Computed values

I4/mmm TiH2 (112)/Fm-3m GeTe (100) interface
functional: r²SCAN+rVV10 with HSE06 band edges
remark: this method failed a lab check: a barrier's change between two metals on one substrate
n-SBH: 0.16 eV
p-SBH: 0.12 eV

P6_3/mmc NiSb (0001)/P-3m1 La2O3 (0001) interface
functional: r²SCAN+rVV10 with HSE06 band edges
remark: this method failed a lab check: a barrier's change between two metals on one substrate
n-SBH: 1.70 eV
p-SBH: 3.57 eV

Cu (001) in contact with RuO2 (101)
functional: r²SCAN+rVV10
work of separation: 2.03 J/m2
work of adhesion Wad (at most 2γ_metal): 2.03 J/m2
Young's contact angle: 90 deg
interfacial spacing d: 1.57 angstrom

R3m InSe (0001) with a Fm-3m MnS (100) overlayer
functional: r²SCAN+rVV10
work of separation: 0.35 J/m2
minimum interfacial distance: 3.22 angstrom
dipole potential step across the interface: 0.15 eV

a-SiO2/largely crystalline HfO2 with a layer of (Po,Ra)Ox, Po:Ra = 75:25
functional: r2SCAN meta-GGA
remark: a learned potential made the glass
thickness increment Δt: 3.337 angstrom

P6_3mc AlN (10-10) with a Fm-3m Co (100) overlayer
functional: r²SCAN+rVV10
remark: this method failed a lab check: work of separation
work of separation: 2.39 J/m2

crystalline MoTaC2/a-Al2O3 stack
functional: r2SCAN meta-GGA
remark: a learned potential made the glass
work function of the separated electrode: 3.934 eV
unrelaxed interfacial separation energy per unit area: 1.114 J/m2

interface between TaV2 and BAs (001)
functional: r²SCAN with HSE06 band edges
remark: this method failed its lab check
n-SBH: 0.75 eV
p-SBH: 1.01 eV

Pm-3m ScRh3 (100) with a Pnma Ir3Si4 (100) overlayer
functional: r²SCAN+rVV10
work of separation: 5.40 J/m2
minimum interfacial distance: 2.22 angstrom
Φ(Ir3Si4) − Φ(ScRh3): -0.28 eV

ZrVSi on InAlAs2(001)
functional: r2SCAN meta-GGA
specific interface energy γi: -0.58 J/m2

a-Tb0.8Si0.2O1.6 in contact with SiGe
functional: r²SCAN with hybrid band edges
remark: a learned potential made the glass; this method failed its lab check; 4f levels left out
conduction band discontinuity (Tb0.8Si0.2O1.6 relative to SiGe): 2.383 eV
valence band discontinuity (hole barrier): 2.779 eV

largely disordered Tl3Ti/a-Al2O3 stack
functional: r2SCAN meta-GGA
remark: a learned potential made the glass; this method failed its lab check
effective metal work function: 3.740 eV